Crystal & Space group & System & Theory & Remark & Result \\
\hline
CsNaWCl6 & P312 & - & r2SCAN & - & lowest Γ-point phonon frequency excluding acoustic modes (imaginary reported as negative) 18.23 1/cm \\
Zn$_{2}$GeTe$_{4}$ & I$\bar{4}$2m & -0.75% uniaxial strain along [100] & PBEsol & - & lowest Γ-point phonon frequency excluding acoustic modes (imaginary reported as negative) 53.10 1/cm \\
In3AlN3Sb & P3m1 & on the lattice of In3AlN3As & PET-OMat-S (machine-learned potential) & - & lowest Γ-point phonon frequency excluding acoustic modes (imaginary reported as negative) 37.77 1/cm \\
Zn$_{5}$Ge & C2/m & - & PET-OMat-S (machine-learned potential) & - & lowest Γ-point phonon frequency excluding acoustic modes (imaginary reported as negative) 54.29 1/cm \\
Sn$_{3}$ZnO$_{4}$ & Amm2 & -1% biaxial strain in the (001) plane & rVV10 & - & lowest Γ-point phonon frequency excluding acoustic modes (imaginary reported as negative) 67.61 1/cm \\
ordered PbGe$_{0.5}$Sn$_{0.5}$ & Pmm2 & - & PBEsol & - & lowest Γ-point phonon frequency excluding acoustic modes (imaginary reported as negative) 10.25 1/cm \\
CaBi$_{2}$O$_{4}$ & C2/m & - & r2SCAN & - & lowest Γ-point phonon frequency excluding acoustic modes (imaginary reported as negative) 62.40 1/cm; direction-averaged optical dielectric constant 4.580; mean long-wavelength refractive index 2.140 \\
PtIr2Cu3 & P-6m2 & on the lattice of PtNi2Cu3 & HSE06 & - & lowest Γ-point phonon frequency excluding acoustic modes (imaginary reported as negative) 49.27 1/cm \\
ordered Ga$_{0.25}$Al$_{0.75}$N & P3m1 & +1.2% uniaxial strain along [0001] & r2SCAN & - & lowest Γ-point phonon frequency excluding acoustic modes (imaginary reported as negative) 128.1 1/cm; directionally averaged lattice thermal conductivity κ$_{L}$ at room temperature 156.5 W m-1 K-1; lattice contribution to the thermal conductivity normal to the c axis at room temperature 191.7 W m-1 K-1; κ$_{L}$ along the c axis at room temperature 86.28 W m-1 K-1; isotropic average of the lattice thermal conductivity tensor at room temperature in the absence of isotopic disorder 162.5 W m-1 K-1 \\
HfTa$_{2}$Nb$_{2}$ & C2/m & on the lattice of TiTa2Nb2 & PBEsol & - & lowest Γ-point phonon frequency excluding acoustic modes (imaginary reported as negative) 66.55 1/cm \\
PdPtAuCu$_{2}$ & Cm & at 10 GPa & PET-OMat-S (machine-learned potential) & - & lowest Γ-point phonon frequency excluding acoustic modes (imaginary reported as negative) 102.9 1/cm \\
In4HgSeTe2 & P2/m & at 2 GPa & r2SCAN & - & lowest Γ-point phonon frequency excluding acoustic modes (imaginary reported as negative) 31.99 1/cm \\
NbPtAl$_{2}$ & P4/mmm & -1.5% uniaxial strain along [001] & r2SCAN & - & lowest Γ-point phonon frequency excluding acoustic modes (imaginary reported as negative) 102.6 1/cm \\
Pt$_{4}$BP & P4/mmm & - & SevenNet-l3i5 (machine-learned potential) & - & lowest Γ-point phonon frequency excluding acoustic modes (imaginary reported as negative) -41.88 1/cm \\
CuCdAlS3 & Cm & +2% biaxial strain in the (001) plane & HSE06 & - & lowest Γ-point phonon frequency excluding acoustic modes (imaginary reported as negative) 64.23 1/cm \\
ScAl$_{5}$N$_{6}$ & P3m1 & +3% biaxial strain in the (0001) plane & PBEsol & - & lowest Γ-point phonon frequency excluding acoustic modes (imaginary reported as negative) 102.6 1/cm; directionally averaged lattice thermal conductivity κ$_{L}$ at room temperature 77.34 W m-1 K-1; lattice contribution to the thermal conductivity normal to the c axis at room temperature 96.42 W m-1 K-1; isotropic average of the lattice thermal conductivity tensor at room temperature in the absence of isotopic disorder 77.39 W m-1 K-1 \\
Rb$_{3}$WO$_{3}$F$_{3}$ & R3 & - & CHGNet 0.3.0+D3(BJ) (machine-learned potential) & - & lowest Γ-point phonon frequency excluding acoustic modes (imaginary reported as negative) 50.47 1/cm \\
LiThNSe & R-3m & +6.75% shear strain between [11-20] and [1-100] & PBEsol & - & lowest Γ-point phonon frequency excluding acoustic modes (imaginary reported as negative) 81.34 1/cm \\
S & C2/m & - & LDA & - & lowest Γ-point phonon frequency excluding acoustic modes (imaginary reported as negative) 34.53 1/cm \\
Al$_{2}$S$_{2}$Se & I4$_{1}$md & - & PET-MAD-S 1.6 (machine-learned potential) & - & lowest Γ-point phonon frequency excluding acoustic modes (imaginary reported as negative) 65.92 1/cm; directionally averaged lattice thermal conductivity κ$_{L}$ at room temperature 5.248 W m-1 K-1; lattice contribution to the thermal conductivity normal to the c axis at room temperature 5.002 W m-1 K-1; κ$_{L}$ along the c axis at room temperature 5.740 W m-1 K-1; isotropic average of the lattice thermal conductivity tensor at room temperature in the absence of isotopic disorder 5.339 W m-1 K-1 \\
4H hexagonal Ag & - & -1% biaxial strain in the (0001) plane & HSE06 & - & lowest Γ-point phonon frequency excluding acoustic modes (imaginary reported as negative) 42.82 1/cm \\
ordered Ga$_{0.4}$Al$_{0.6}$As & Cm & - & SevenNet-0 (machine-learned potential) & - & lowest Γ-point phonon frequency excluding acoustic modes (imaginary reported as negative) 74.71 1/cm \\
AuBiF$_{4}$ & I4$_{1}$/amd & - & PBEsol & doubtful: two programs disagree under PBEsol & lowest Γ-point phonon frequency excluding acoustic modes (imaginary reported as negative) -59.67 1/cm \\
V5Ni & P2/m & - & MEAM (force field) & - & lowest Γ-point phonon frequency excluding acoustic modes (imaginary reported as negative) 121.3 1/cm \\